Computed values

We ran OFR2 on AlInGa2As3Sb [Amm2] and found that its In2Ga2As3Sb–Al2Ga2As3Sb mixing energy (Amm2 endmembers as reference) is 24.13 meV per atom.